DFT-r2SCAN run on VMoTe4 (Cm) finished: AFM ordering temperature (T_N) = 95 K, maximum magnon velocity = 37 km/s, slowest magnon speed = 14 km/s
DFT-r2SCAN run on Ti₂IrGa (Cmmm, #65) finished: magnitude of C_Q(Ir) = 170 MHz, highest Ir NQR frequency = 96.2 MHz
r²SCAN + spin-orbit coupling run on Sr5Nb4O15 (P-3c1), holes (remark: The holes are so heavy that they may hop rather than move in bands, which the calculation assumes) finished: absolute Seebeck coefficient S(T = 600 K) at doping level N = 1e+18 cm⁻³ = 820 μV K⁻¹, absolute Seebeck coefficient S(T = 600 K) at doping level N = 1e+19 cm⁻³ = 622 μV K⁻¹, absolute Seebeck coefficient S(T = 600 K) at doping level N = 1e+20 cm⁻³ = 423 μV K⁻¹, absolute Seebeck coefficient S(T = 600 K) at doping level N = 1e+21 cm⁻³ = 224 μV K⁻¹
r²SCAN + spin-orbit coupling run on β-InSe, electron carriers finished: absolute Seebeck coefficient S(T = 900 K) at doping level N = 1e+20 cm⁻³ = -94 μV K⁻¹
DFT-r2SCAN run on Ca2Au2Ga (Immm), 197Au Mössbauer spectrum finished: nuclear quadrupole splitting of Au = 2.84 mm/s, zz component of the Au electric-field-gradient tensor in its principal axis system = 26.4 ×10²¹ V/m², gold electric field gradient (EFG) asymmetry parameter = 0.28
r²SCAN + spin-orbit coupling run on Fr₂OsCl₆ (Fm3̄m, #225) finished: m_orb(Os) for M ∥ [1 1̄ 1̄] = 0.003 μ_B, m_orb(Cl) for M ∥ [1 1̄ 1̄] = 0.011 μ_B, m_orb(Os) for M ∥ [110] = 0.285 μ_B, m_orb(Cl) for M ∥ [110] = 0.022 μ_B
r²SCAN + spin-orbit coupling run on RhPt3 (P4/mmm) finished: μ_orb of Rh (spins ∥ c) = 0.067 μ_B, μ_orb of Rh (spins ∥ a) = 0.047 μ_B
r²SCAN with HSE06 band edges run on CaAs₂O₆ (P3̄1m, #162), carbon substitutional on oxygen, in the growth limit that most favours this defect (remark: further charges may be stable) finished: defect formation energy of the +2 charge state for E_F at the valence band edge = 0.12 eV
r²SCAN+U run on EuB2H6 (C2/m) finished: magnetic Curie temperature = 4.2 K, magnetic ordering temperature in the mean-field approximation = 5.5 K, paramagnetic Curie temperature θ_p = 5.5 K, magnon band width = 0.68 meV, spin-wave stiffness coefficient = 1.4 meV Å², micromagnetic exchange constant = 0.05 pJ/m
DFT-r2SCAN run on Ba8RhAu2Zn (P2/m) finished: zz component of the Rh electric-field-gradient tensor in its principal axis system = -0.93 ×10²¹ V/m², rhodium electric field gradient (EFG) asymmetry parameter = 0.87, zz component of the Au electric-field-gradient tensor in its principal axis system = 3.81 ×10²¹ V/m², gold electric field gradient (EFG) asymmetry parameter = 0.90, magnitude of C_Q(Au) = 50.4 MHz, highest Au NQR frequency = 28.4 MHz
r²SCAN with hybrid band edges run on amorphous Si0.6Ge0.4O2 on monolayer MoS2 (remark: a learned potential made the glass; this method failed its lab check) finished: electron tunneling barrier = 1.994 eV, hole tunneling barrier = 4.46 eV
DFT-r2SCAN run on KNaIrF₆ (P312, #149) finished: zz component of the Ir electric-field-gradient tensor in its principal axis system = 45.5 ×10²¹ V/m², iridium electric field gradient (EFG) asymmetry parameter = 0.00, magnitude of C_Q(Ir) = 898 MHz, highest Ir NQR frequency = 449 MHz
r²SCAN + spin-orbit coupling run on Rh2Se3 (Pbcn) (remark: The undoped crystal's own electrons and holes change the coefficient by 10 μV/K or more up to 10²⁰ per cm³ at 300 K, up to 10²⁰ at 600 K and up to 10²¹ at 900 K, and the second set's often at heavier doping and lower temperature too. Those values, of which some even have their sign reversed, hang on the overlap, and on giving electrons and holes the same relaxation time. r2SCAN can close a real gap) finished: intrinsic thermopower at 600 K with a scattering rate proportional to the density of states = 6 μV K⁻¹
r²SCAN+rVV10 with HSE06 band edges run on P31c Si3N4(10-10) on R3c BiAlO3(11-20) finished: conduction-band edge of Si₃N₄ above that of BiAlO₃ = 3.90 eV
r²SCAN with HSE06 band edges run on NdBi₂O₄Br (P4/mmm, #123), tin substitutional on bismuth, in the growth limit that most favours this defect finished: defect formation energy of the +1 charge state for E_F at the valence band edge = 0.21 eV
r²SCAN+rVV10 run on MnGa2Te3S (P1) finished: √⟨u_a²⟩ of Te at 298 K = 0.112 Å, square root of the b-axis mean-square displacement of Te at 298 K = 0.114 Å, square root of the c-axis mean-square displacement (MSD) of Te at 298 K = 0.116 Å, √⟨u_a²⟩ of S at 298 K = 0.119 Å, square root of the b-axis mean-square displacement of S at 298 K = 0.115 Å, square root of the c-axis mean-square displacement (MSD) of S at 298 K = 0.108 Å
DFT-r2SCAN run on La2Pt (Pnma) finished: zz component of the Pt electric-field-gradient tensor in its principal axis system = 13.5 ×10²¹ V/m², platinum electric field gradient (EFG) asymmetry parameter = 0.57
DFT-r2SCAN run on Er on AlN(10-10) finished: specific interfacial energy = 0.29 J/m2
DFT-r2SCAN run on CuMnO₂ (C2/m, #12) finished: magnetic ordering temperature in the mean-field approximation = 165 K, paramagnetic Curie temperature θ_p = -156 K
DFT-HSE06 run on Cu₂HgSiTeS₃ (Cm, #8), fluorine substitutional on sulfur, 4b site (0.35, 0.28, 0.21) finished: transition level (+/-) above E_v = 1.08 eV, transition level (+/-) below E_c = 0.12 eV
DFT-r2SCAN run on V₂Ir₃Pt (Cmmm, #65) finished: zz component of the Pt electric-field-gradient tensor in its principal axis system = 5.63 ×10²¹ V/m², platinum electric field gradient (EFG) asymmetry parameter = 0.09
r²SCAN + spin-orbit coupling run on Co₂MnAl (P4/mmm, #123) finished: μ_orb of Co (spins ∥ c) = 0.008 μ_B, μ_orb of Mn (spins ∥ c) = 0.019 μ_B, μ_orb of Co (spins ∥ a) = 0.010 μ_B, μ_orb of Mn (spins ∥ a) = 0.020 μ_B
DFT-r2SCAN run on Zr5Fe4Zn (P4/mmm) (remark: With all its spins parallel, the crystal lies 12 meV per spin above this order in r2SCAN, which is far less than in the model. So its spins don't follow the model, and none of these values can be relied on) finished: magnon band width = 395 meV, maximum magnon velocity = 38 km/s, slowest magnon speed = 17 km/s
HSE06 + spin-orbit coupling run on 33R-SiC (R3m), holes finished: peak relaxation-time-normalized power factor at 600 K = 30 ×10¹⁰ W/(m K² s)
DFT-r2SCAN run on Y₂PtAu (Pmc2₁, #26) finished: zz component of the Pt electric-field-gradient tensor in its principal axis system = -17.3 ×10²¹ V/m², platinum electric field gradient (EFG) asymmetry parameter = 0.70, zz component of the Au electric-field-gradient tensor in its principal axis system = -18.7 ×10²¹ V/m², gold electric field gradient (EFG) asymmetry parameter = 0.92, magnitude of C_Q(Au) = 247 MHz, highest Au NQR frequency = 140 MHz
r²SCAN + spin-orbit coupling run on MnTaS₄ (C2/m, #12) finished: orbital moment per Ta atom for M ∥ [1 0 −0.39] = -0.016 μ_B
r²SCAN+rVV10 with HSE06 band edges run on P31c Ge3N4(10-10) on Pm-3m CsPbF3(110) (remark: this method missed its lab check) finished: conduction-band edge of Ge₃N₄ above that of CsPbF₃ = 0.60 eV
DFT-r2SCAN run on La3AgC (C2/m) finished: calculated band gap = 0.00 eV
DFT-r2SCAN run on Zn2Pt3O8 (C2/m) finished: effective mass of the electron polaron = 1.5 m0
DFT-r2SCAN run on La₃IrGa₃Ge₂ (P6̄2m, #189) finished: lanthanum electric field gradient (EFG) asymmetry parameter = 0.41, zz component of the Ir electric-field-gradient tensor in its principal axis system = 2.91 ×10²¹ V/m², iridium electric field gradient (EFG) asymmetry parameter = 0.00
r²SCAN + spin-orbit coupling run on Ti₂FeIr₂AuAl₂ (P4̄m2, #115) finished: μ_orb of Fe (spins ∥ c) = 0.021 μ_B, μ_orb of Fe (spins ∥ a) = 0.024 μ_B
r²SCAN+rVV10 with HSE06 band edges run on film of Amm2 BaTiO₃(100) on Pnma BiCuS₂(001) (remark: this method missed its lab check) finished: valence-band edge of BaTiO₃ above that of BiCuS₂ = -0.19 eV